DFT results

Mn2Bi3 [R-3c], (0001) surface, 8.7 Å film / r2SCAN / work function: 4.0 eV
monoclinic Hg₇Se₂Te₅ [Cm], point defect V_Se× (site 1 of 2), 42-atom cell, from the pure elements / PBEsol / defect formation energy: 1.5 eV
rhombohedral GeSb₂Te₄ (101̄1) surface [R3̄m], 7.3 Å film / PBEsol / surface energy: 0.3 J/m2
YRh2NiSi2 [Imma] / r2SCAN / lattice constant a: 7.129 Å / lattice constant b: 9.068 Å / lattice constant c: 5.561 Å
cubic ordered Hf₀.₅Ti₀.₅Mn₂ [F4̄3m], point defect Mn_Hf×, 24-atom cell, from the pure elements / MS-B86bl (remark: doubtful: it includes the strain energy of another functional's geometry) / defect formation energy: 1.3 eV
Ca4PtBiO [I4mm], neutral Ca-on-Bi antisite, 35-atom cell, from the pure elements / PBEsol / defect formation energy: 3.9 eV
orthorhombic V₅Cu (010) surface [Cmmm], 12.0 Å film / HISS / work function: 4.4 eV
Ta3Al2C [P4132], (001) surface, 3.5 Å film / PET-OMAD-S (machine-learned potential) / surface energy: 3.0 J/m2
monoclinic SnGe₂ (100) surface [C2/m], 9.0 Å film, hydrogen-capped / WC / ionization energy: 4.6 eV
monoclinic ordered Mg₀.₅Cd₀.₅I₂ [P2/m], two-dimensional (2D) nanosheet, 2 layers / PBEsol+D3(BJ) / computed smallest direct gap: 2.294 eV
tetragonal Sc₄FeRh₃ (100) surface [I4/mmm], 11.2 Å film / r2SCAN (remark: doubtful: the cell isn't fully relaxed) / net moment: 0.2 μB/atom
tetragonal Ti₄CoCu₃ (100) surface [I4mm], 6.4 Å film / r2SCAN / surface energy: 1.9 J/m2
tetragonal ordered Hf₀.₅Ti₂.₅Si₂ [P4/m] / SOGGA / volume: 15 Å³/atom
Cu6Zn6In [C2/m], neutral Zn vacancy (site 3 of 3), 26-atom cell / PBEsol / density of states within about 0.4 eV of the Fermi level: 0.273 states/eV per atom
Y7CoIrTe2 [Cm] / MACE-MPA-0 (machine-learned potential) / transverse speed of sound in a polycrystal: 2.175 km/s / elastic Debye temperature: 242.0 K
trigonal SrH₂S₂ [P3̄m1], two-dimensional (2D) nanosheet, 2 layers / r2SCAN+D3(BJ) (remark: doubtful: two programs disagree under rVV10) / mean electron mass: 0.70 m_e